Relaxed structures from a DFT study of these cases:
- an O vacancy with added 2 F near the interface of amorphous HfO2 on monolayer WS2
- an O vacancy near the interface of amorphous HfO2 on monolayer WS2

They can include metastable forms and reference structures, such as a clean host or a free molecule. Learned potentials proposed many of the starting structures, and made any amorphous part.

A periodic cell (F2H8Hf46O95S32W16), relaxed in r2SCAN+rVV10:
199
Lattice="12.6808 0 0 0 10.9819 0 0 0 19.6542" pbc="T T T"
S 1.485 1.687 1.422
S 7.799 1.683 1.447
S 10.989 1.69 1.448
S 12.559 4.417 1.425
S 7.798 7.15 1.444
S 10.978 7.145 1.408
S 1.483 7.162 1.418
S 3.082 9.928 1.411
S 9.406 9.936 1.414
S 12.593 9.93 1.387
S 4.643 1.692 1.456
S 3.081 4.438 1.46
S 6.231 4.411 1.471
S 9.4 4.396 1.47
S 4.641 7.178 1.468
S 6.238 9.941 1.455
W 11.011 8.997 2.944
W 3.056 0.768 3.001
W 6.225 0.771 3.025
W 9.395 0.767 2.993
W 12.581 0.762 2.986
W 1.473 3.525 2.986
W 4.646 3.509 3.033
W 7.812 3.503 3.028
W 10.992 3.508 3.026
W 9.395 6.247 2.996
W 3.06 6.263 3.017
W 6.225 6.251 3.025
W 12.574 6.252 2.982
W 1.488 9.001 2.962
W 4.655 9.005 2.996
W 7.818 8.995 2.985
S 1.46 1.716 4.526
S 10.983 7.18 4.519
S 3.069 9.896 4.531
S 9.429 9.886 4.5
S 12.594 9.899 4.517
S 4.625 1.671 4.591
S 7.816 1.669 4.586
S 10.978 1.65 4.575
S 3.051 4.433 4.584
S 6.229 4.428 4.597
S 9.404 4.43 4.587
S 12.581 4.439 4.568
S 1.468 7.186 4.554
S 4.644 7.184 4.585
S 7.82 7.177 4.567
S 6.241 9.907 4.575
F 2.111 0.322 6.526
H 8.98 10.036 6.707
H 11.3 7.382 6.897
H 8.994 3.326 7.201
O 11.851 10.555 7.31
F 2.744 2.455 7.403
H 6.251 5.358 7.422
O 12.13 7.428 7.389
O 9.104 10.707 7.385
O 12.063 2.481 7.452
Hf 10.697 1.112 7.589
O 6.686 6.218 7.554
O 3.593 6.462 7.635
O 1.488 4.684 7.681
O 5.288 3.777 7.812
O 4.249 9.625 7.879
O 8.92 2.711 7.951
Hf 3.04 0.328 8.238
O 5.095 0.971 8.239
O 1.872 9.504 8.174
Hf 3.539 4.592 8.289
O 10.922 4.886 8.371
Hf 0.971 2.852 8.533
O 7.505 8.88 8.505
Hf 12.598 9.188 8.46
Hf 0.003 5.751 8.602
Hf 6.531 2.485 8.684
Hf 3.221 8.024 8.732
Hf 5.917 10.104 8.881
O 1.115 0.989 9.222
O 1.26 7.313 9.184
O 7.433 0.584 9.271
Hf 7.145 6.94 9.284
O 10.638 8.739 9.447
Hf 9.042 9.96 9.434
O 10.431 0.625 9.474
O 9.05 6.328 9.47
O 7.413 4.291 9.576
O 5.253 7.95 9.64
O 2.879 3.132 9.697
Hf 9.536 4.296 9.653
O 0.466 4.162 9.967
O 3.665 5.468 10.175
O 3.126 10.971 10.304
O 0.369 9.599 10.423
O 5.876 2.44 10.546
O 12.083 6.444 10.495
O 11.048 3.098 10.637
O 5.751 10.457 10.816
O 3.019 8.151 10.866
O 8.373 8.448 10.883
O 8.493 2.553 11.049
Hf 10.132 7.252 10.99
O 6.485 6.115 11.136
Hf 1.16 0.406 11.183
Hf 0.813 7.814 11.229
O 8.819 10.835 11.34
Hf 10.26 1.461 11.368
O 10.161 5.235 11.443
Hf 4.594 6.822 11.378
Hf 7.042 0.972 11.461
Hf 2.893 3.933 11.521
Hf 6.799 4.06 11.585
Hf 12.098 4.595 11.72
Hf 3.986 10.046 11.866
O 1.443 5.355 12.003
O 1.74 2.203 12.119
O 12.01 0.667 12.222
O 11.569 8.162 12.177
O 4.84 4.219 12.317
O 5.223 8.489 12.522
O 2.025 10.167 12.527
Hf 8.198 9.205 12.798
O 9.214 7.303 13.032
O 4.492 0.506 13.065
O 6.79 2.348 13.07
O 8.132 4.586 13.078
O 1.446 7.798 13.09
O 3.702 6.466 13.219
O 7.096 10.796 13.225
O 9.758 1.605 13.341
O 12.239 3.476 13.417
O 9.9 9.74 13.556
O 2.737 3.93 13.725
O 12.124 6.047 13.675
Hf 1.738 5.988 14.044
Hf 11 7.856 14.103
Hf 11.135 0.27 14.176
Hf 1.277 2.494 14.172
Hf 8.479 2.926 14.321
O 5.97 5.883 14.25
Hf 8.005 6.199 14.434
Hf 4.994 7.687 14.384
O 7.149 8.238 14.445
Hf 1.56 9.367 14.425
Hf 5.832 0.798 14.476
Hf 4.594 4.394 14.502
O 12.201 9.495 14.601
O 1.67 0.454 14.71
O 3.51 9.014 14.881
O 4.736 2.419 15.165
Hf 11.508 4.691 15.217
O 9.944 6.085 15.175
O 12.395 1.67 15.386
O 0.885 4.476 15.358
O 1.33 7.444 15.429
O 10.129 3.183 15.505
O 3.368 5.71 15.54
O 7.467 1.702 15.569
O 7.758 4.44 15.551
O 5.66 10.206 15.704
O 10.138 0.45 15.85
O 9.862 8.633 15.92
O 2.216 2.508 16.143
O 11.938 6.477 16.436
O 5.202 7.714 16.408
O 7.804 6.846 16.517
O 5.24 4.413 16.645
Hf 7.046 8.81 16.63
O 1.599 9.586 16.689
Hf 1.235 0.636 16.758
Hf 3.855 9.422 16.895
Hf 11.172 2.007 17.076
Hf 4.186 2.373 17.133
Hf 10.122 7.036 17.143
O 11.775 4.01 17.201
O 8.029 10.447 17.21
O 3.298 0.447 17.341
Hf 1.179 3.902 17.327
Hf 0.781 7.648 17.295
Hf 7.153 4.99 17.367
Hf 10.208 10.104 17.407
O 12.023 0.043 17.453
Hf 7.7 1.479 17.537
Hf 3.751 5.897 17.498
O 3.022 7.825 17.849
O 1.574 5.838 17.901
O 5.758 1.49 17.951
O 0.495 2.135 18.047
O 11.56 8.386 17.97
O 3.198 3.903 18.092
O 9.699 1.195 18.232
O 7.79 3.361 18.182
O 5.612 9.334 18.188
O 9.124 5.583 18.253
O 8.906 8.431 18.297
O 5.624 6.024 18.543
H 5.813 10.19 18.595
H 9.506 4.795 18.656
H 5.774 6.852 19.016
H 8.748 8.205 19.22

A periodic cell (F2H8Hf46O95S32W16), relaxed in r2SCAN+rVV10:
199
Lattice="12.6808 0 0 0 10.9819 0 0 0 19.6542" pbc="T T T"
S 7.685 1.413 1.449
S 10.88 6.893 1.444
S 12.48 9.659 1.45
S 1.37 1.41 1.482
S 4.521 1.421 1.483
S 10.888 1.418 1.48
S 9.294 4.145 1.469
S 12.476 4.149 1.47
S 2.945 4.158 1.511
S 6.102 4.158 1.478
S 1.377 6.902 1.473
S 4.514 6.913 1.512
S 7.687 6.9 1.464
S 2.962 9.65 1.476
S 6.109 9.652 1.498
S 9.296 9.665 1.467
W 2.949 0.493 3.046
W 6.112 0.501 3.04
W 9.275 0.507 3.015
W 12.465 0.489 3.042
W 7.697 3.241 3.022
W 10.88 3.249 3.038
W 6.116 5.988 3.047
W 9.284 5.99 3.013
W 12.465 5.989 3.024
W 1.369 8.732 3.031
W 7.701 8.73 3.029
W 10.895 8.729 3.001
W 1.364 3.235 3.062
W 4.533 3.243 3.06
W 2.945 5.989 3.066
W 4.533 8.737 3.063
S 1.364 1.387 4.598
S 4.532 1.408 4.618
S 7.695 1.412 4.585
S 10.838 1.406 4.585
S 2.951 4.157 4.635
S 6.131 4.158 4.609
S 9.283 4.169 4.585
S 12.455 4.178 4.6
S 1.355 6.907 4.608
S 4.541 6.902 4.628
S 7.712 6.906 4.593
S 10.864 6.903 4.565
S 2.94 9.644 4.615
S 9.305 9.635 4.551
S 12.464 9.633 4.58
S 6.132 9.652 4.616
F 12.432 2.21 6.737
H 9.184 10.147 6.732
H 8.585 3.325 6.897
H 11.418 7.53 6.882
F 2.355 2.183 7.249
O 12.277 7.711 7.286
O 11.726 10.797 7.263
O 9.055 10.841 7.391
O 8.502 2.555 7.479
H 6.181 5.43 7.469
Hf 10.535 1.359 7.571
O 6.657 6.274 7.567
O 1.44 4.735 7.665
O 3.44 6.654 7.732
O 5.221 3.937 7.876
O 4.202 9.918 7.872
O 1.833 9.988 7.998
O 5.063 1.172 8.29
O 11.034 5.5 8.267
Hf 3.021 0.658 8.45
Hf 3.46 4.731 8.351
Hf 12.561 9.482 8.381
Hf 0.574 3.021 8.468
O 11.1 3.023 8.507
O 7.485 9.027 8.469
Hf 6.572 2.625 8.619
Hf 0.148 6.075 8.639
Hf 3.187 8.329 8.663
Hf 5.908 10.259 8.863
O 1.24 7.77 9.14
Hf 7.194 7.104 9.222
O 7.414 0.693 9.293
O 0.953 1.276 9.31
O 9.054 6.468 9.423
O 10.652 8.87 9.377
Hf 9.032 10.087 9.425
O 10.345 0.725 9.487
O 7.729 4.214 9.528
Hf 9.854 4.453 9.529
O 5.232 8.117 9.546
O 2.802 3.188 9.6
O 0.333 4.391 9.916
O 3.638 5.509 10.226
O 0.282 9.907 10.343
O 3.073 0.232 10.386
O 5.942 2.587 10.53
O 12.272 6.683 10.574
O 3.045 8.339 10.789
O 5.652 10.594 10.788
Hf 10.197 7.411 10.905
O 8.386 8.531 10.854
O 11.081 3.221 10.993
O 6.461 6.146 10.961
Hf 1.083 0.611 11.232
O 8.488 2.55 11.213
Hf 0.823 8.203 11.234
O 10.275 5.427 11.301
Hf 4.61 6.975 11.265
Hf 10.244 1.534 11.41
O 8.785 10.886 11.364
Hf 7.026 1.066 11.472
Hf 3.023 3.92 11.536
Hf 6.94 4.139 11.526
Hf 12.185 4.758 11.811
Hf 3.973 10.161 11.915
O 1.547 5.229 12.062
O 1.803 2.29 12.175
O 11.571 8.382 12.174
O 12.014 0.76 12.303
O 4.947 4.223 12.323
O 1.918 10.161 12.445
O 5.226 8.581 12.489
Hf 8.228 9.285 12.785
O 9.253 7.382 12.996
O 4.448 0.588 13.133
O 6.791 2.42 13.129
O 8.24 4.655 13.053
O 3.746 6.542 13.089
O 1.475 7.822 13.056
O 7.047 10.833 13.195
O 9.779 1.619 13.409
O 12.31 3.565 13.504
O 12.135 6.123 13.625
O 9.897 9.822 13.609
O 2.869 3.955 13.772
Hf 1.857 6.036 14.009
Hf 11.014 7.934 14.084
Hf 11.169 0.33 14.221
Hf 1.334 2.581 14.216
O 6.044 5.94 14.163
Hf 8.527 2.983 14.318
Hf 5.009 7.696 14.341
Hf 8.061 6.268 14.411
O 7.172 8.301 14.423
Hf 1.583 9.406 14.418
Hf 5.879 0.866 14.495
Hf 4.726 4.398 14.47
O 12.231 9.538 14.626
O 1.695 0.502 14.695
O 3.559 9.092 14.819
O 4.788 2.458 15.215
Hf 11.574 4.756 15.214
O 9.995 6.147 15.16
O 12.445 1.727 15.429
O 0.982 4.57 15.374
O 3.532 5.859 15.441
O 1.404 7.49 15.403
O 10.175 3.261 15.527
O 7.78 4.503 15.522
O 7.52 1.751 15.585
O 5.705 10.289 15.73
O 10.181 0.521 15.901
O 9.898 8.693 15.93
O 2.258 2.555 16.171
O 11.995 6.55 16.407
O 5.248 7.775 16.365
O 7.851 6.9 16.494
O 5.304 4.486 16.632
Hf 7.094 8.864 16.602
O 1.645 9.64 16.66
Hf 1.269 0.69 16.764
Hf 3.911 9.493 16.854
Hf 11.217 2.076 17.106
Hf 10.175 7.087 17.134
Hf 4.234 2.424 17.162
O 11.84 4.083 17.205
O 8.074 10.492 17.232
O 3.342 0.498 17.346
Hf 1.237 3.967 17.342
Hf 0.835 7.706 17.265
Hf 7.208 5.049 17.353
Hf 3.83 5.985 17.441
Hf 10.252 10.155 17.429
O 12.072 0.097 17.487
Hf 7.747 1.527 17.554
O 3.086 7.898 17.817
O 1.646 5.913 17.868
O 5.805 1.554 17.99
O 11.607 8.429 17.972
O 0.545 2.197 18.07
O 3.266 3.997 18.072
O 7.842 3.418 18.169
O 9.18 5.634 18.25
O 5.658 9.364 18.17
O 9.741 1.254 18.267
O 8.948 8.459 18.294
O 5.682 6.107 18.525
H 9.554 4.837 18.643
H 5.865 10.216 18.582
H 5.838 6.954 18.963
H 8.805 8.24 19.22

A periodic cell (F2H8Hf46O95S32W16), relaxed in r2SCAN+rVV10:
199
Lattice="12.6808 0 0 0 10.9819 0 0 0 19.6542" pbc="T T T"
S 1.303 1.832 1.438
S 1.293 7.312 1.418
S 10.795 7.282 1.431
S 2.897 10.075 1.427
S 9.219 10.079 1.428
S 12.403 10.074 1.398
S 4.469 1.835 1.457
S 7.629 1.829 1.469
S 10.805 1.841 1.472
S 6.063 4.547 1.486
S 9.221 4.538 1.505
S 2.894 4.579 1.454
S 12.374 4.557 1.45
S 4.473 7.328 1.457
S 7.627 7.29 1.456
S 6.051 10.086 1.468
W 2.881 0.917 3.009
W 6.048 0.915 3.035
W 9.217 0.909 3.015
W 12.398 0.904 2.998
W 1.297 3.668 3.003
W 4.465 3.655 3.032
W 2.884 6.415 3
W 6.045 6.396 3.028
W 9.216 6.39 3.025
W 12.395 6.397 2.999
W 1.302 9.148 2.971
W 7.631 9.136 2.996
W 10.824 9.137 2.959
W 4.467 9.153 3.012
W 7.634 3.644 3.057
W 10.813 3.65 3.06
S 1.285 1.843 4.54
S 10.809 7.327 4.547
S 9.238 10.024 4.511
S 12.406 10.039 4.524
S 4.454 1.821 4.593
S 7.634 1.806 4.61
S 10.805 1.783 4.604
S 2.876 4.602 4.566
S 6.038 4.577 4.606
S 9.222 4.574 4.62
S 12.411 4.586 4.591
S 1.3 7.33 4.556
S 4.46 7.328 4.58
S 7.631 7.322 4.582
S 2.87 10.061 4.563
S 6.056 10.052 4.585
H 9.049 10.047 6.722
F 1.906 0.999 7.028
F 3.017 3.002 6.961
H 11.259 7.262 7.01
H 9.062 3.259 7.248
O 12.153 2.469 7.436
O 12.13 7.319 7.424
O 11.955 10.52 7.377
O 9.219 10.677 7.429
H 6.42 5.273 7.453
O 3.674 6.473 7.508
O 6.788 6.167 7.574
Hf 10.808 1.081 7.66
O 1.528 4.718 7.699
O 5.474 3.764 7.785
O 4.313 9.541 7.924
O 8.985 2.645 7.998
Hf 3.683 4.59 8.134
O 1.941 9.481 8.091
O 5.128 0.895 8.275
Hf 1.229 2.728 8.261
Hf 3.117 0.188 8.404
O 10.984 4.781 8.428
O 7.577 8.831 8.516
Hf 12.656 9.082 8.48
Hf 0.058 5.648 8.636
Hf 6.601 2.425 8.702
Hf 3.281 7.919 8.733
Hf 5.989 10.029 8.916
O 1.298 7.285 9.155
O 7.486 0.515 9.292
Hf 7.207 6.901 9.309
O 1.153 1.045 9.377
O 10.504 0.563 9.527
O 3.06 3.005 9.478
O 9.108 6.257 9.501
O 10.704 8.674 9.461
Hf 9.117 9.907 9.458
O 7.465 4.223 9.61
O 5.295 7.853 9.644
Hf 9.581 4.227 9.699
O 0.717 4.014 10.012
O 3.626 5.456 10.049
O 0.451 9.519 10.416
O 3.173 10.888 10.36
O 12.146 6.356 10.511
O 5.922 2.378 10.558
O 11.122 3.035 10.642
O 5.798 10.388 10.844
O 3.066 8.052 10.891
O 8.437 8.393 10.89
Hf 10.192 7.181 11.012
O 8.546 2.492 11.072
O 6.543 6.067 11.141
Hf 1.154 0.347 11.237
Hf 0.885 7.72 11.247
Hf 2.759 3.866 11.301
Hf 10.304 1.419 11.397
Hf 4.611 6.647 11.4
O 8.867 10.782 11.361
Hf 7.083 0.92 11.482
O 10.232 5.165 11.475
Hf 6.803 4.018 11.587
Hf 12.174 4.511 11.689
Hf 4.038 9.925 11.91
O 1.483 5.396 11.969
O 1.785 2.149 12.097
O 4.794 4.314 12.17
O 11.628 8.103 12.182
O 12.042 0.606 12.264
O 5.286 8.374 12.495
O 2.084 10.098 12.552
Hf 8.25 9.158 12.805
O 9.265 7.252 13.035
O 4.545 0.402 13.087
O 6.788 2.324 13.075
O 8.16 4.54 13.075
O 1.478 7.758 13.116
O 3.736 6.435 13.282
O 7.156 10.762 13.25
O 9.796 1.555 13.367
O 12.306 3.435 13.405
O 2.748 3.906 13.631
O 9.95 9.686 13.569
O 12.182 6.007 13.7
Hf 1.767 5.937 14.044
Hf 11.054 7.806 14.112
Hf 11.177 0.217 14.208
Hf 1.334 2.46 14.165
O 6.009 5.821 14.232
Hf 8.517 2.89 14.323
Hf 4.587 4.364 14.437
Hf 8.05 6.149 14.435
Hf 5.058 7.646 14.38
O 7.202 8.191 14.446
Hf 1.61 9.318 14.442
Hf 5.868 0.758 14.489
O 12.247 9.444 14.624
O 1.71 0.415 14.707
O 3.574 8.983 14.869
O 4.764 2.399 15.129
Hf 11.551 4.651 15.221
O 9.99 6.051 15.179
O 12.438 1.634 15.385
O 0.926 4.419 15.356
O 1.404 7.393 15.449
O 10.171 3.146 15.502
O 7.508 1.666 15.571
O 7.817 4.405 15.559
O 3.374 5.59 15.558
O 5.718 10.162 15.72
O 10.168 0.414 15.87
O 9.899 8.599 15.94
O 2.271 2.475 16.132
O 11.987 6.441 16.439
O 5.247 7.662 16.402
O 7.846 6.807 16.522
O 5.288 4.368 16.649
Hf 7.101 8.77 16.637
O 1.656 9.548 16.695
Hf 1.291 0.6 16.753
Hf 3.909 9.38 16.891
Hf 11.222 1.968 17.079
Hf 4.241 2.357 17.116
O 11.822 3.971 17.205
Hf 10.172 6.999 17.152
O 8.072 10.408 17.238
O 3.357 0.411 17.319
Hf 1.229 3.864 17.324
Hf 0.836 7.605 17.306
O 12.073 0.004 17.45
Hf 7.186 4.955 17.367
Hf 10.256 10.065 17.426
Hf 7.746 1.446 17.538
Hf 3.796 5.846 17.5
O 3.072 7.781 17.845
O 5.803 1.46 17.939
O 1.616 5.794 17.919
O 0.549 2.096 18.04
O 11.613 8.347 17.981
O 3.244 3.856 18.107
O 9.748 1.164 18.244
O 7.828 3.329 18.188
O 5.668 9.258 18.198
O 9.173 5.543 18.251
O 8.964 8.39 18.319
H 9.55 4.744 18.637
O 5.658 6.013 18.551
H 5.875 10.098 18.633
H 5.801 6.872 18.97
H 8.801 8.162 19.24

A periodic cell (F2H8Hf46O95S32W16, charge +1, net moment 1 μB), relaxed in r2SCAN+rVV10:
199
Lattice="12.6808 0 0 0 10.9819 0 0 0 19.6542" pbc="T T T"
S 1.501 1.66 1.435
S 12.576 4.393 1.442
S 1.501 7.134 1.443
S 10.995 7.123 1.426
S 3.099 9.896 1.432
S 9.422 9.911 1.433
S 12.609 9.9 1.405
S 4.662 1.666 1.474
S 7.816 1.662 1.463
S 11.003 1.664 1.46
S 3.098 4.411 1.482
S 6.246 4.392 1.487
S 9.412 4.377 1.482
S 4.658 7.149 1.492
S 7.813 7.126 1.464
S 6.255 9.912 1.475
W 3.071 0.74 3.014
W 6.242 0.747 3.039
W 9.412 0.745 3.004
W 12.596 0.736 2.997
W 1.488 3.496 3
W 4.665 3.483 3.048
W 7.827 3.481 3.039
W 11.004 3.483 3.033
W 3.077 6.234 3.038
W 6.24 6.227 3.043
W 9.411 6.225 3.01
W 12.587 6.226 2.998
W 1.502 8.973 2.982
W 4.673 8.976 3.016
W 7.835 8.972 3.003
W 11.026 8.972 2.961
S 1.477 1.683 4.532
S 10.999 7.155 4.534
S 3.085 9.872 4.539
S 9.447 9.868 4.515
S 12.606 9.877 4.53
S 4.643 1.645 4.601
S 7.835 1.647 4.596
S 10.995 1.63 4.579
S 3.068 4.402 4.596
S 6.249 4.402 4.61
S 9.42 4.406 4.595
S 12.592 4.409 4.575
S 1.481 7.156 4.57
S 4.662 7.156 4.602
S 7.839 7.153 4.582
S 6.261 9.885 4.588
F 2.15 0.293 6.499
H 9.001 10.025 6.741
H 11.185 7.372 7.052
H 9.018 3.333 7.227
O 11.836 10.548 7.305
F 2.715 2.437 7.403
O 12.065 2.477 7.439
H 6.246 5.361 7.449
O 12.08 7.427 7.41
O 9.094 10.723 7.396
Hf 10.694 1.113 7.627
O 6.684 6.223 7.558
O 3.58 6.473 7.636
O 1.48 4.688 7.688
O 5.274 3.782 7.815
O 4.239 9.63 7.887
O 8.931 2.706 7.965
O 1.857 9.512 8.178
Hf 3.026 0.335 8.25
O 5.081 0.976 8.252
Hf 3.529 4.604 8.305
O 10.913 4.887 8.38
Hf 0.959 2.857 8.548
O 7.497 8.888 8.516
Hf 12.585 9.19 8.475
Hf 12.675 5.754 8.621
Hf 6.515 2.49 8.703
Hf 3.209 8.033 8.743
Hf 5.905 10.109 8.897
O 1.099 0.99 9.227
O 1.244 7.326 9.185
O 7.424 0.592 9.284
Hf 7.136 6.948 9.296
O 10.44 0.617 9.503
O 9.04 6.332 9.483
O 10.623 8.741 9.456
Hf 9.03 9.965 9.457
O 7.405 4.29 9.584
O 5.243 7.957 9.65
O 2.866 3.138 9.7
Hf 9.527 4.3 9.67
O 0.457 4.17 9.979
O 3.654 5.474 10.184
O 3.114 10.973 10.312
O 0.356 9.605 10.434
O 12.075 6.449 10.51
O 5.862 2.448 10.562
O 11.042 3.099 10.649
O 5.742 10.464 10.83
O 3.007 8.154 10.876
O 8.362 8.454 10.896
Hf 10.122 7.255 11.006
O 8.485 2.56 11.068
O 6.474 6.119 11.143
Hf 1.147 0.411 11.196
Hf 0.804 7.82 11.243
Hf 10.252 1.468 11.393
Hf 4.584 6.827 11.393
O 8.81 10.843 11.358
Hf 7.031 0.979 11.479
Hf 2.883 3.934 11.532
O 10.152 5.238 11.457
Hf 6.79 4.067 11.599
Hf 12.09 4.599 11.738
Hf 3.976 10.053 11.88
O 1.437 5.357 12.016
O 1.73 2.209 12.129
O 12.003 0.671 12.245
O 11.558 8.169 12.191
O 4.829 4.232 12.328
O 5.212 8.494 12.535
O 2.014 10.173 12.539
Hf 8.191 9.212 12.815
O 9.204 7.309 13.047
O 4.481 0.513 13.078
O 6.779 2.356 13.086
O 8.12 4.594 13.096
O 1.434 7.803 13.104
O 3.694 6.472 13.238
O 7.085 10.803 13.24
O 9.75 1.611 13.363
O 12.229 3.478 13.434
O 9.892 9.747 13.578
O 2.73 3.932 13.737
O 12.114 6.05 13.685
Hf 1.731 5.992 14.056
Hf 10.994 7.861 14.117
Hf 11.128 0.274 14.197
Hf 1.27 2.498 14.187
Hf 8.471 2.934 14.337
O 5.961 5.889 14.272
Hf 4.986 7.695 14.399
Hf 1.553 9.373 14.438
Hf 5.82 0.806 14.488
Hf 4.585 4.398 14.514
Hf 7.996 6.205 14.451
O 7.14 8.247 14.462
O 12.193 9.498 14.623
O 1.663 0.46 14.728
O 3.505 9.024 14.896
O 4.73 2.428 15.185
Hf 11.5 4.697 15.23
O 9.935 6.092 15.191
O 12.389 1.676 15.41
O 0.877 4.48 15.372
O 1.333 7.449 15.443
O 10.12 3.189 15.526
O 7.457 1.709 15.584
O 7.753 4.447 15.573
O 3.357 5.707 15.558
O 5.654 10.217 15.725
O 10.13 0.459 15.875
O 9.85 8.644 15.944
O 2.213 2.515 16.162
O 11.931 6.491 16.441
O 5.194 7.722 16.427
O 7.794 6.856 16.538
Hf 7.041 8.824 16.638
O 5.233 4.419 16.672
O 1.594 9.592 16.706
Hf 1.229 0.643 16.776
Hf 3.846 9.429 16.909
Hf 11.166 2.017 17.095
Hf 4.18 2.379 17.152
O 11.769 4.021 17.22
Hf 10.114 7.041 17.156
O 8.022 10.456 17.245
Hf 1.173 3.91 17.34
Hf 0.775 7.654 17.303
O 3.291 0.454 17.366
Hf 7.142 4.999 17.382
Hf 10.203 10.11 17.426
O 12.017 0.052 17.483
Hf 7.695 1.491 17.548
Hf 3.744 5.903 17.51
O 1.565 5.845 17.923
O 3.019 7.833 17.875
O 5.754 1.494 17.98
O 11.556 8.387 17.996
O 0.492 2.145 18.073
O 3.191 3.909 18.121
O 7.774 3.373 18.215
O 5.606 9.35 18.209
O 9.691 1.212 18.261
O 9.123 5.59 18.281
O 8.905 8.434 18.323
H 9.509 4.775 18.623
O 5.618 6.053 18.572
H 5.808 10.228 18.569
H 5.771 6.939 18.927
H 8.748 8.191 19.241
